DFT results

1. AlBP₂ (P4̄m2), -0.5% equibiaxial strain in (001): PET-OMAD-S (machine-learned potential) strain energy 0.433 meV/atom, half-trace of the in-plane stress tensor (compression negative) -0.908 GPa
2. Zr₄PtAg (P4/mmm): r2SCAN crystallographic density Dx 8.931 g/cm³, average distance from each atom to its closest neighbor 2.952 angstrom, cell parameter a 3.332 angstrom, c lattice constant 11.18 angstrom, average nearest-neighbor distance at the 12-coordinate Pt site 3.034 angstrom
3. MgCd2InPd6Si2 (R3m): PET-OMat-S (machine-learned potential) ΔHf -0.51 eV/atom
4. Hf₂CN₄ (P3̄m1): r2SCAN ΘD (elastic) 288.6 K
5. NaCaLaCl₆ (P3): HISS softest optical mode frequency at q = 0 (negative if unstable) 64.75 1/cm
6. AlNbO₄ (I4̄m2), -2% equibiaxial strain in (001): PET-OMat-S (machine-learned potential) cell volume per atom 11.7 Å³/atom
7. Cd₄BeTe₅ (Imm2): r2SCAN softest optical mode frequency at q = 0 (negative if unstable) 30.40 1/cm, mean phonon thermal conductivity κph at a temperature of 300 K 3.623 W/(m K), average lattice thermal conductivity of the isotopically pure crystal at 300 K 3.671 W/(m K)
8. Cd2SnTe2Se2 (P2), at 6 GPa: PBEsol cell volume per atom 27.0 Å³/atom
9. Rh₂AuZn₃ (Cmmm): optB86b-vdW electronic DOS in a window of about ±0.2 eV centered on the Fermi energy 0.210 states/eV per atom
10. LaAgGa₆ (P4/mmm): r2SCAN bulk resistivity at room temperature 21.9 μΩ·cm
11. ScTaO₄ (C2/c): HSE06 (remark: without LO-TO splitting) top zone-centre optical mode 832 1/cm
12. ZnMoN₂ (P6₃/mmc), -1.5% equibiaxial strain in (101̄0): PET-MAD-S 1.6+D3(BJ) (machine-learned potential) cell volume per atom 9.4 Å³/atom
13. TlHgInCl₆ (P312): LAK calculated band gap 3.30 eV
14. CsYS₂ (R3m): HSE06 calculated direct band gap 3.809 eV
15. Na3AuS2 (R-3c): r2SCAN+D4 softest optical mode frequency at q = 0 (negative if unstable) 58.15 1/cm, average electronic part of the relative permittivity 4.019, directionally averaged long-wavelength refractive index 2.005, double refraction (ne − no) 0.394
16. CsAlSe₃ (Cc), +1.6% equibiaxial strain in (001): PBEsol+SOC calculated band gap 1.75 eV
17. Cu3TaS2Te2 (Cmm2), +3% uniaxial strain along [010]: r2SCAN softest optical mode frequency at q = 0 (negative if unstable) 68.89 1/cm, average electronic part of the relative permittivity 7.092, directionally averaged long-wavelength refractive index 2.663
18. CdHgSeTe (R3m), +2% equibiaxial strain in (0001): HSE06 cell volume per atom 33.0 Å³/atom
19. ZrTi₂Si₆ (C222): PBEsol+DMFT largest persistent d-electron local moment in the paramagnet 0.100 μB, largest instantaneous d-shell moment m_inst 1.627 μB, quasi-particle mass in units of the bare band mass 1.072
20. TaWCoRu₅ (Immm): LDA cell volume per atom 13.5 Å³/atom
21. Cu2AlInSe4 (I-4): PET-OMAD-S (machine-learned potential) K0 65 GPa
22. LiMgLaPd2 (I-4m2), +1.6% uniaxial strain along [100]: HSE06 electronic DOS in a window of about ±0.2 eV centered on the Fermi energy 0.447 states/eV per atom
23. Ba₄GeP (P4/mmm): PBEsol softest optical mode frequency at q = 0 (negative if unstable) 32.09 1/cm
24. CuGeF6 (P-1), -1.5% biaxial strain in the (001) plane: sX-LDA calculated band gap 7.65 eV